First-principles data

formula; symmetry; functional; result
Cl5CrRb2; P4/mmm, no. 123; r2SCAN+U+rVV10; separation of the two highest valence bands in the VBM spin channel 0.16 eV
rock-salt LaP; -; r2SCAN+rVV10; "average Bader volume per La atom 22.4 Å3; average Bader volume per P atom 33.0 Å3"
BaCoF5; P2_12_12_1, no. 19; r2SCAN+U; "shear modulus 23.8 GPa; Young's modulus (Y) 60.3 GPa; transverse contraction ratio 0.27; mass density 4.92 g/cm^3; bulk modulus B 38.9 GPa; A^U 1.6"
Pt2Si2U; P4/nmm, no. 129; r2SCAN; "Si 3p orbital occupancy per atom 2.7; silicon 3p band centre (filled states only, Fermi level at zero) -4.25 eV"